DFT results

Compound	Symmetry	Case	Method	Computed bandgap energy [eV]
Cu$_{6}$InSn	P4/nmm	2/2 superlattice	PBEsol+SOC	0.00
NbPd$_{2}$Ta	Pmma	1/1 superlattice	HSE12+SOC	0.00